DFT results

crystal; symmetry; case; method; result
Zr3MnO; Pm-3m; -3% uniaxial strain along [110]; CHGNet 0.3.0 (machine-learned potential); "strain-induced change in total energy 4.786 meV/atom; uniaxial tensile stress (negative in compression) -2.735 GPa"
Hg₂SeTe; P3m1; +0.75% uniaxial strain along [1-100]; PET-OMAD-S (machine-learned potential); "strain-induced change in total energy 0.204 meV/atom; uniaxial tensile stress (negative in compression) 0.268 GPa"
Ga₂SbS₄; I4/m; +2.4% biaxial strain in the (001) plane, other dimensions held; DFT-PBEsol; "strain-induced change in total energy 3.873 meV/atom; average of the two in-plane principal stresses (tension taken as positive) 0.953 GPa"
CrTi₄; I4/m; +3% biaxial strain in the (001) plane, other dimensions held; CHGNet 0.3.0 (machine-learned potential); "strain-induced change in total energy 19.30 meV/atom; average of the two in-plane principal stresses (tension taken as positive) 5.988 GPa"
BN; F-43m; -1% biaxial strain in the (111) plane; BLYP+D3(BJ); "strain-induced change in total energy 3.967 meV/atom; average of the two in-plane principal stresses (tension taken as positive) -10.71 GPa"
La2GeMoO8; I-4; +1.6% biaxial strain in the (001) plane; r2SCAN+SOC; "strain-induced change in total energy 4.876 meV/atom; average of the two in-plane principal stresses (tension taken as positive) 3.502 GPa"
TaScO₄; C2/c; -3.6% biaxial strain in the (001) plane, other dimensions held; DFT-r2SCAN; "strain-induced change in total energy 39.34 meV/atom; average of the two in-plane principal stresses (tension taken as positive) -17.57 GPa"
rhombohedral BaTiO3; R3m; -2.4% uniaxial strain along [1-100], other dimensions held; DFT-PBEsol; "strain-induced change in total energy 7.073 meV/atom; uniaxial tensile stress (negative in compression) -7.331 GPa"
BiBa₄AsO₈; Cmmm; -0.75% uniaxial strain along [100]; DFT-r2SCAN; "strain-induced change in total energy 0.394 meV/atom; uniaxial tensile stress (negative in compression) -1.012 GPa"
In₂CuAsSe₂; I-4m2; +3% biaxial strain in the (001) plane; DFT-r2SCAN; "strain-induced change in total energy 9.368 meV/atom; average of the two in-plane principal stresses (tension taken as positive) 1.892 GPa"
Rb2LiIrBr6; P-3m1; -1.2% biaxial strain in the (11-20) plane; r2SCAN+SOC; "strain-induced change in total energy 0.781 meV/atom; average of the two in-plane principal stresses (tension taken as positive) -0.350 GPa"
MgCdZn2S4; Cm; +2.4% biaxial strain in the (001) plane; PET-OMat-S (machine-learned potential); "strain-induced change in total energy 6.607 meV/atom; average of the two in-plane principal stresses (tension taken as positive) 1.947 GPa"
CoNiO₂; R-3m; +2.4% biaxial strain in the (0001) plane; rigid-ion Morse (force field); "strain-induced change in total energy 6.691 meV/atom; average of the two in-plane principal stresses (tension taken as positive) 3.195 GPa"
Te2Se; R3m; +2.4% biaxial strain in the (0001) plane; rev-vdW-DF2; "strain-induced change in total energy 6.974 meV/atom; average of the two in-plane principal stresses (tension taken as positive) 1.487 GPa"
Ti₃Pb₂O₈; C2/m; +1.5% biaxial strain in the (010) plane, other dimensions held; DFT (LDA); "strain-induced change in total energy 3.864 meV/atom; average of the two in-plane principal stresses (tension taken as positive) 2.977 GPa"
TiO₂; Pna2₁; -1% uniaxial strain along [010]; DFT-PBEsol; "strain-induced change in total energy 0.263 meV/atom; uniaxial tensile stress (negative in compression) -0.344 GPa"